Calculated properties

We ran PBEsol on r²SCAN+rVV10 geometries on perovskite CaTiO3 with 2 N for O and 1 O vacancy in 8 formula units (lowest arrangement found, stress-free, space group P1, pseudocubic axes a ≤ b ≤ c) (remark: not checked against measurements) and found that its average a-axis dynamical effective charge of oxygen is -3.19 e, its average Z*_bb(O) is -3.06 e, its ⟨Z*_cc⟩ of O is -2.90 e, its average a-axis dynamical effective charge of nitrogen is -1.95 e, its average Z*_bb(N) is -3.77 e and its ⟨Z*_cc⟩ of N is -3.74 e.
When a perovskite superlattice with SrTiO3 and BaZrO3 layered parallel to the (110) plane (1 and 1 cation planes in turn, stress-free, space group Fmm2, pseudocubic axes a ≤ b) is calculated with PBEsol on r²SCAN+rVV10 geometries (remark: not checked against measurements), the average a-axis dynamical effective charge of oxygen is -3.00 e, the average Z*_bb(O) is -3.00 e and the ⟨Z*_cc⟩ of O is -2.71 e.
When rutile TiO2 with 1 Al for Ti and 1 F for O in 8 formula units (lowest arrangement found, (110) film clamped to the lattice of SnO2, space group P1, the ideal rutile cell's axes a ≤ b) is calculated with PBEsol on r²SCAN+rVV10 geometries (remark: not checked against measurements), the average a-axis dynamical effective charge of oxygen is -2.69 e, the average Z*_bb(O) is -2.62 e, the ⟨Z*_cc⟩ of O is -2.69 e, the average a-axis dynamical effective charge of fluorine is -1.60 e, the average Z*_bb(F) is -1.65 e and the ⟨Z*_cc⟩ of F is -1.43 e.
When anatase TiO2 with 4 Si for Ti in 8 formula units (one quasi-random cell, stress-free, space group P2221, the ideal anatase cell's axes a ≤ b) is calculated with PBEsol on r²SCAN+rVV10 geometries (remark: not checked against measurements), the average a-axis dynamical effective charge of oxygen is -2.49 e, the average Z*_bb(O) is -2.49 e and the ⟨Z*_cc⟩ of O is -2.29 e.
When a SrHfO3-based perovskite alloy with 1 Mg on the Hf sublattice and 2 La on the Sr sublattice per 8 formula units (lowest-energy configuration found, zero stress, space group P1, pseudocubic axes with a ≤ b ≤ c) is calculated with PBEsol on r²SCAN+rVV10 geometries (remark: not checked against measurements), the average a-axis dynamical effective charge of oxygen is -2.65 e, the average Z*_bb(O) is -2.69 e and the ⟨Z*_cc⟩ of O is -2.69 e.
We ran PBEsol on r²SCAN+rVV10 geometries on Ruddlesden-Popper Sr4Ti3O10 ((001) film at 0% biaxial strain, space group Cmce, the ideal Ruddlesden-Popper cell's axes a ≤ b) (remark: not checked against measurements; its symmetry isn't settled) and found that its average a-axis dynamical effective charge of oxygen is -3.13 e, its average Z*_bb(O) is -3.13 e and its ⟨Z*_cc⟩ of O is -2.92 e.
We ran PBEsol on r²SCAN+rVV10 geometries on a TiO2/ZrO2 superlattice (rutile phase, (001) stacking) (3 then 3 cation planes per repeat, zero-stress cell, Amm2 (No. 38), axes as in ideal rutile, a ≤ b) (remark: not checked against measurements) and found that its average a-axis dynamical effective charge of oxygen is -2.88 e, its average Z*_bb(O) is -2.88 e and its ⟨Z*_cc⟩ of O is -3.44 e.
We ran PBEsol on r²SCAN+rVV10 geometries on (Be, F) co-doped anatase TiO2 (1 Be_Ti + 2 F_O in 16 f.u.) (minimum-energy configuration among those examined, symmetry P1, at zero applied stress, ideal anatase axes ordered a ≤ b) (remark: not checked against measurements) and found that its average a-axis dynamical effective charge of oxygen is -3.15 e, its average Z*_bb(O) is -3.20 e, its ⟨Z*_cc⟩ of O is -2.70 e, its average a-axis dynamical effective charge of fluorine is -1.45 e, its average Z*_bb(F) is -1.42 e and its ⟨Z*_cc⟩ of F is -1.84 e.
We ran PBEsol on r²SCAN+rVV10 geometries on rocksalt MgO with 4 Mg replaced by Be in a supercell of 16 formula units (one quasi-random cell, (001) film clamped to the lattice of TiN, space group P1, pseudocubic axes a ≤ b) (remark: not checked against measurements) and found that its average a-axis dynamical effective charge of oxygen is -1.95 e, its average Z*_bb(O) is -1.95 e and its ⟨Z*_cc⟩ of O is -1.94 e.
We ran PBEsol on r²SCAN+rVV10 geometries on perovskite LaAlO3 ((110) film at -2% biaxial strain, space group Imma, pseudocubic axes a ≤ b) (remark: not checked against measurements) and found that its average a-axis dynamical effective charge of oxygen is -2.47 e, its average Z*_bb(O) is -2.47 e and its ⟨Z*_cc⟩ of O is -2.42 e.
We ran PBEsol on r²SCAN+rVV10 geometries on rutile TiO2 with 1 Sn for Ti in 8 formula units ((101) film clamped to the lattice of IrO2, space group P-1, the ideal rutile cell's axes) (remark: not checked against measurements; for one orientation of the dopants) and found that its average a-axis dynamical effective charge of oxygen is -3.10 e, its average Z*_bb(O) is -2.95 e and its ⟨Z*_cc⟩ of O is -3.56 e.
We ran PBEsol on r²SCAN+rVV10 geometries on rock-salt MgO with 1 Sr for Mg in 16 formula units (stress-free, space group Im-3m, pseudocubic axes a ≤ b ≤ c) (remark: not checked against measurements) and found that its average a-axis dynamical effective charge of oxygen is -2.02 e, its average Z*_bb(O) is -2.02 e and its ⟨Z*_cc⟩ of O is -2.02 e.
We ran PBEsol on r²SCAN+rVV10 geometries on perovskite CaZrO3 ((110) film at 0% biaxial strain, space group P-1, pseudocubic axes a ≤ b) (remark: not checked against measurements) and found that its average a-axis dynamical effective charge of oxygen is -2.70 e, its average Z*_bb(O) is -2.77 e and its ⟨Z*_cc⟩ of O is -2.77 e.
When rutile TiO2 with 1 Ge for Ti in 8 formula units ((110) film at 0% biaxial strain, space group C2/m, the ideal rutile cell's axes a ≤ b) is calculated with PBEsol on r²SCAN+rVV10 geometries (remark: not checked against measurements; for one orientation of the dopants), the average a-axis dynamical effective charge of oxygen is -2.95 e, the average Z*_bb(O) is -2.95 e and the ⟨Z*_cc⟩ of O is -3.56 e.
When Ti- and O-deficient BaTiO3 perovskite (1 V_Ti and 2 V_O in 8 formula units) (lowest-energy configuration found, zero stress, space group Cm, pseudocubic axes with a ≤ b ≤ c) is calculated with PBEsol on r²SCAN+rVV10 geometries (remark: not checked against measurements), the average a-axis dynamical effective charge of oxygen is -2.84 e, the average Z*_bb(O) is -2.84 e and the ⟨Z*_cc⟩ of O is -2.70 e.
When rutile TiO2 with 1 Si for Ti in 8 formula units ((101) film clamped to the lattice of IrO2, space group P-1, the ideal rutile cell's axes) is calculated with PBEsol on r²SCAN+rVV10 geometries (remark: not checked against measurements), the average a-axis dynamical effective charge of oxygen is -2.93 e, the average Z*_bb(O) is -2.82 e and the ⟨Z*_cc⟩ of O is -3.49 e.